Computed values

interstitial O at the asymmetric 35.4° grain boundary (1 -4 1)/(-11 -4 5) (Σ27) in fcc Ir, site ranked 64 of 123 from the most stable by a learned potential, 1.06 solute atoms per nm²
functional: LAK + Landauer transport
remark: the same calculation in r2SCAN missed its lab check on pure metals' clean boundaries
solute-induced increase in specific grain boundary resistance: 0.137 fΩ m²
RA: 0.786 fΩ m²
average electron reflection coefficient, incident from the (1 -4 1) grain: 61.5 %
average electron reflection coefficient, incident from the (-11 -4 5) grain: 60.8 %
conductance per area from the Landauer formula: 0.7781 ×10¹⁵ S/m²

ruthenium substituted for nickel at the (011) twin boundary in MnP-structured NiSi, with 3.01 solute atoms per square nanometre
functional: PBEsol + Landauer transport
remark: the same calculation in r2SCAN missed its lab check on pure metals' clean boundaries; may not be converged
solute-induced increase in specific grain boundary resistance: 0.43 fΩ m²
RA: 2.21 fΩ m²
mean electron reflectivity: 55.7 %
conductance per area from the Landauer formula: 0.2526 ×10¹⁵ S/m²

Cu at the Σ9 (114)[1-10] symmetric tilt grain boundary in bcc W, substituting for W, 4.69 solute atoms per nm²
functional: LAK + Landauer transport
remark: the same calculation in r2SCAN missed its lab check on pure metals' clean boundaries; the functionals differ widely on the added resistance; may not be converged
solute-induced increase in specific grain boundary resistance: 0.49 fΩ m²
RA: 2.03 fΩ m²
mean electron reflectivity: 60.9 %
conductance per area from the Landauer formula: 0.2991 ×10¹⁵ S/m²

S at the (10-13)[1-210] symmetric tilt grain boundary in hcp Ru, substituting for Ru, 1.5 solute atoms per nm²
functional: PBEsol + Landauer transport
remark: the same calculation in r2SCAN missed its lab check on pure metals' clean boundaries; may not be converged
solute-induced increase in specific grain boundary resistance: 0.079 fΩ m²
RA: 0.399 fΩ m²
mean electron reflectivity: 41.2 %
conductance per area from the Landauer formula: 1.031 ×10¹⁵ S/m²

manganese-containing Σ = 3 (112)[1-10] symmetrical tilt boundary in face-centred cubic Cu, substitutional solute on the Cu site, 3.19 atoms nm⁻²
functional: LDA + Landauer transport
remark: the same calculation in r2SCAN missed its lab check on pure metals' clean boundaries; what a magnetic solute adds depends strongly on the functional; may not be converged
solute-induced increase in specific grain boundary resistance: 0.126 fΩ m²
RA: 0.227 fΩ m²
mean electron reflectivity: 20.4 %
conductance per area from the Landauer formula: 0.8989 ×10¹⁵ S/m²